[r2SCAN+rVV10] (01-12) surface of GaF3 with one extra GaF3 unit, added Ga atom (originally bonded to 6 F) carrying 2 Br (the surface has 2 F fewer), A = 2.01 nm² per surface cell (remark: a state may be metastable): Bader charge of the Ga atom = 1.81 e, combined Bader charge of the ligands = -0.84 e, Δz of the Ga atom (positive outward) = 0.28 Å, bond length from the Ga atom to its nearest bonded surface atom = 1.90 Å, number of remaining Ga–surface bonds = 3
[r2SCAN+rVV10] fluorinated β-Ga2O3(010) with 11.6 F/nm², top Ga atom (originally bonded to 3 F and 2 O) carrying 3 acnac (the surface has 3 F fewer; acnac = 4-iminopent-2-en-2-olate), A = 1.37 nm² per surface cell (remark: a state may be metastable; the surface is metastable, as it has a lower form): Bader charge of the Ga atom = 1.95 e, combined Bader charge of the ligands = -1.52 e, Δz of the Ga atom (positive outward) = 1.52 Å, bond length from the Ga atom to its nearest bonded surface atom = 1.91 Å, number of remaining Ga–surface bonds = 1